LiTl2MoF6 (Fm-3m)
functional: r2SCAN+U
K0: 52 GPa

C18H20Ag2N4O6S2 (P-1)
functional: r2SCAN+rVV10
K0: 16 GPa